Compound; System; Theory; Remark; ¹⁷O quadrupole coupling constant (C_Q) [MHz]
low-density amorphous structure of InGaZnO4 at 5.24 grams per cubic centimetre; O atom (bonded to 1 In, 1 Ga and 1 Zn at 1.82 to 2.15 Å), pristine, quenched model 7; LAK on r²SCAN geometries; "such values missed their lab check; a learned potential made the glass"; 5.01